Computed values

DFT-PBEsol run on GdSi (gadolinium monosilicide), slab cut parallel to the (010) plane, roughly 8 Å in thickness, outermost Gd sites occupied by La finished: calculated band gap = 0.00 eV
HSEsol run on LaRhNiAl₂(100) slab (P4/nmm), t_film = 4.3 Å finished: calculated band gap = 0.00 eV
DFT-PBEsol run on wurtzite cadmium(II) telluride, Zr substituting for Cd, 1/18 substitution (remark: doubtful: the moment doesn't fit the electron count, so bands are partly filled on this k-mesh) finished: total spin magnetic moment of the cell = 1.75 μ_B, highest spin moment of any atom = 0.944 μ_B
rVV10 run on ordered InSe₀.₅S₀.₅ (P6₃mc), neutral vacancy on the Se sublattice (site 1 of 2), 48 atoms per supercell, pure elements as reference finished: defect formation energy = 1.97 eV